Simulation summary

1. wurtzite BeO in P63mc, Ga migration by the interstitial mechanism, path: the lowest for long-range travel within one plane, charge +3: r2SCAN meta-GGA (remark: not checked against measurements) diffusion barrier at -1.5% volume change under isotropic (hydrostatic) strain 2.167 eV, diffusion barrier at +1.5% volume change under isotropic (hydrostatic) strain 2.084 eV, hopping barrier for (001) biaxial strain of -2% 2.133 eV, hopping barrier for (001) biaxial strain of +2% 2.113 eV, E_m under [100] uniaxial stress at -1% strain (most favourable orientation) 2.123 eV, E_m under [100] uniaxial stress at +1% strain (most favourable orientation) 2.117 eV